DFT results

melt-quenched amorphous Si–Mg–O–N (31.9 at.% Si, 11.8 at.% Mg, 17.4 at.% O and 38.8 at.% N) | r²SCAN+rVV10 (remark: a learned potential made the glass; this method failed its lab check; its conductivities tend to be low) | Allen-Feldman thermal conductivity at 300 K 1.27 W/(m K) | thermal diffusivity at 300 K 0.583 mm²/s
melt-quenched amorphous Si17.5Al9Zn8.2Ba4.3O61 | r²SCAN+rVV10 (remark: a learned potential made the glass; this method failed its lab check; its conductivities tend to be low) | Allen-Feldman thermal conductivity at 300 K 0.701 W/(m K) | thermal diffusivity at 300 K 0.359 mm²/s
melt-quenched amorphous La30.8Lu9.2O60 | r²SCAN+rVV10 (remark: a learned potential made the glass; this method failed its lab check; its conductivities tend to be low) | Allen-Feldman thermal conductivity at 300 K 0.711 W/(m K) | thermal diffusivity at 300 K 0.340 mm²/s
melt-quenched amorphous GeAsTeSe (atomic ratio Ge:As:Te:Se = 34:10:26:30) | r²SCAN+rVV10 (remark: a learned potential made the glass; this method failed its lab check; its conductivities tend to be low) | Allen-Feldman thermal conductivity at 300 K 0.147 W/(m K) | thermal diffusivity at 300 K 0.112 mm²/s
amorphous Ga26Ge20Se54 | r²SCAN+rVV10 (remark: a learned potential made the glass; this method failed its lab check; its conductivities tend to be low) | Allen-Feldman thermal conductivity at 300 K 0.228 W/(m K) | thermal diffusivity at 300 K 0.151 mm²/s
melt-quenched amorphous Si32Zn2O66 | r²SCAN+rVV10 (remark: a learned potential made the glass; the cells have voids; this method failed its lab check; its conductivities tend to be low) | Allen-Feldman thermal conductivity at 300 K 0.889 W/(m K) | thermal diffusivity at 300 K 0.536 mm²/s
amorphous Sb2Se3 | r²SCAN+rVV10 (remark: a learned potential made the glass; this method failed its lab check; its conductivities tend to be low) | Allen-Feldman thermal conductivity at 300 K 0.181 W/(m K) | thermal diffusivity at 300 K 0.139 mm²/s
melt-quenched amorphous Sn17.2In14.6Ga4.8O63.4 | r²SCAN+rVV10 (remark: a learned potential made the glass; this method failed its lab check; its conductivities tend to be low) | Allen-Feldman thermal conductivity at 300 K 0.815 W/(m K) | thermal diffusivity at 300 K 0.328 mm²/s
melt-quenched amorphous Zr22.4Si5.1Al3.4Ti3.1O66.1 | r²SCAN+rVV10 (remark: a learned potential made the glass; this method failed its lab check; its conductivities tend to be low) | Allen-Feldman thermal conductivity at 300 K 0.965 W/(m K) | thermal diffusivity at 300 K 0.402 mm²/s
melt-quenched amorphous Al–Si–O–N (18.5 at.% Al, 18.5 at.% Si, 59.2 at.% O and 3.8 at.% N) | r²SCAN+rVV10 (remark: a learned potential made the glass; this method failed its lab check; its conductivities tend to be low) | Allen-Feldman thermal conductivity at 300 K 1.07 W/(m K) | thermal diffusivity at 300 K 0.521 mm²/s
melt-quenched amorphous Zn26.5W7.9Ge5.1O60.5 | r²SCAN+rVV10 (remark: a learned potential made the glass; this method failed its lab check; its conductivities tend to be low) | Allen-Feldman thermal conductivity at 300 K 0.614 W/(m K) | thermal diffusivity at 300 K 0.252 mm²/s
melt-quenched amorphous Zr16Hf12.8Mg6.8O64.4 | r²SCAN+rVV10 (remark: a learned potential made the glass; this method failed its lab check; its conductivities tend to be low) | Allen-Feldman thermal conductivity at 300 K 0.921 W/(m K) | thermal diffusivity at 300 K 0.358 mm²/s
melt-quenched amorphous Si21.9Mg17.2O60.9 | r²SCAN+rVV10 (remark: a learned potential made the glass; this method failed its lab check; its conductivities tend to be low) | Allen-Feldman thermal conductivity at 300 K 1.07 W/(m K) | thermal diffusivity at 300 K 0.493 mm²/s
melt-quenched amorphous Si–Ca–O–N (24.9 at.% Si, 15.3 at.% Ca, 49 at.% O and 10.8 at.% N) | r²SCAN+rVV10 (remark: a learned potential made the glass; this method failed its lab check; its conductivities tend to be low) | Allen-Feldman thermal conductivity at 300 K 0.903 W/(m K) | thermal diffusivity at 300 K 0.444 mm²/s
melt-quenched amorphous Hf17.5Si8Lu5.6Al3.8O65.1 | r²SCAN+rVV10 (remark: a learned potential made the glass; this method failed its lab check; its conductivities tend to be low) | Allen-Feldman thermal conductivity at 300 K 0.651 W/(m K) | thermal diffusivity at 300 K 0.286 mm²/s
melt-quenched amorphous Al–Si–O–N (24 at.% Al, 18.1 at.% Si, 29.5 at.% O and 28.4 at.% N) | r²SCAN+rVV10 (remark: a learned potential made the glass; this method failed its lab check; its conductivities tend to be low) | Allen-Feldman thermal conductivity at 300 K 1.37 W/(m K) | thermal diffusivity at 300 K 0.610 mm²/s
melt-quenched amorphous Hf18.3Zr8.7Ti6.3O66.7 | r²SCAN+rVV10 (remark: a learned potential made the glass; this method failed its lab check; its conductivities tend to be low) | Allen-Feldman thermal conductivity at 300 K 0.903 W/(m K) | thermal diffusivity at 300 K 0.350 mm²/s
melt-quenched amorphous C:H (52 at.% C and 48 at.% H, 1.693 g/cm3) | r²SCAN+rVV10 (remark: a learned potential made the glass; this method failed its lab check; its conductivities tend to be low) | Allen-Feldman thermal conductivity at 300 K 0.866 W/(m K) | thermal diffusivity at 300 K 0.476 mm²/s
amorphous Si43N27C21H9 at 2.429 g/cm³ | r²SCAN+rVV10 (remark: a learned potential made the glass; this method failed its lab check; its conductivities tend to be low) | Allen-Feldman thermal conductivity at 300 K 1.08 W/(m K) | thermal diffusivity at 300 K 0.585 mm²/s
melt-quenched amorphous GeTeSe (atomic ratio Ge:Te:Se = 33:39:28) | r²SCAN+rVV10 (remark: a learned potential made the glass; this method failed its lab check; its conductivities tend to be low) | Allen-Feldman thermal conductivity at 300 K 0.138 W/(m K) | thermal diffusivity at 300 K 0.111 mm²/s
melt-quenched amorphous Ga28.6Ge9.5O61.9 | r²SCAN+rVV10 (remark: a learned potential made the glass; this method failed its lab check; its conductivities tend to be low) | Allen-Feldman thermal conductivity at 300 K 0.824 W/(m K) | thermal diffusivity at 300 K 0.334 mm²/s
melt-quenched amorphous Al26.9Ti7.5Ba5.1O60.5 | r²SCAN+rVV10 (remark: a learned potential made the glass; this method failed its lab check; its conductivities tend to be low) | Allen-Feldman thermal conductivity at 300 K 1.04 W/(m K) | thermal diffusivity at 300 K 0.459 mm²/s
amorphous Hf2Si2O5N2 | r²SCAN+rVV10 (remark: a learned potential made the glass; this method failed its lab check; its conductivities tend to be low) | Allen-Feldman thermal conductivity at 300 K 0.652 W/(m K) | thermal diffusivity at 300 K 0.303 mm²/s
amorphous In68Sn23Si9 oxide | r²SCAN+rVV10 (remark: a learned potential made the glass; this method failed its lab check; its conductivities tend to be low) | Allen-Feldman thermal conductivity at 300 K 0.747 W/(m K) | thermal diffusivity at 300 K 0.307 mm²/s
melt-quenched amorphous Pb10Al6.6Bi4.6Te17.3O61.5 | r²SCAN+rVV10 (remark: a learned potential made the glass; this method failed its lab check; its conductivities tend to be low) | Allen-Feldman thermal conductivity at 300 K 0.408 W/(m K) | thermal diffusivity at 300 K 0.210 mm²/s
melt-quenched amorphous SiN0.163 (2.344 g/cm3) | r²SCAN+rVV10 (remark: a learned potential made the glass; this method failed its lab check; its conductivities tend to be low) | Allen-Feldman thermal conductivity at 300 K 0.765 W/(m K) | thermal diffusivity at 300 K 0.449 mm²/s
amorphous Ge35As30S35 | r²SCAN+rVV10 (remark: a learned potential made the glass; this method failed its lab check; its conductivities tend to be low) | Allen-Feldman thermal conductivity at 300 K 0.226 W/(m K) | thermal diffusivity at 300 K 0.146 mm²/s
melt-quenched amorphous Si–P–O (22.6 at.% Si, 9.2 at.% P and 68.2 at.% O) | r²SCAN+rVV10 (remark: a learned potential made the glass; this method failed its lab check; its conductivities tend to be low) | Allen-Feldman thermal conductivity at 300 K 0.783 W/(m K) | thermal diffusivity at 300 K 0.458 mm²/s
amorphous Ta67Bi17Si16 oxide | r²SCAN+rVV10 (remark: a learned potential made the glass; this method failed its lab check; its conductivities tend to be low) | Allen-Feldman thermal conductivity at 300 K 0.618 W/(m K) | thermal diffusivity at 300 K 0.294 mm²/s
amorphous Si51Ca49 oxynitride with 39% N | r²SCAN+rVV10 (remark: a learned potential made the glass; this method failed its lab check; its conductivities tend to be low) | Allen-Feldman thermal conductivity at 300 K 0.914 W/(m K) | thermal diffusivity at 300 K 0.434 mm²/s
melt-quenched amorphous Al21.6B18.4O60 | r²SCAN+rVV10 (remark: a learned potential made the glass; this method failed its lab check; its conductivities tend to be low) | Allen-Feldman thermal conductivity at 300 K 0.979 W/(m K) | thermal diffusivity at 300 K 0.459 mm²/s
melt-quenched amorphous Sn23.3Si7.8In2.7O66.2 | r²SCAN+rVV10 (remark: a learned potential made the glass; this method failed its lab check; its conductivities tend to be low) | Allen-Feldman thermal conductivity at 300 K 0.645 W/(m K) | thermal diffusivity at 300 K 0.286 mm²/s